Computed values

compound; symmetry; theory; volume [Å^3/atom]
monoclinic Y2NiCd; P21/m, #11; r2SCAN; 23.3
orthorhombic LaEuAg2Cu2Ge4; C222, #21; r2SCAN; 19.4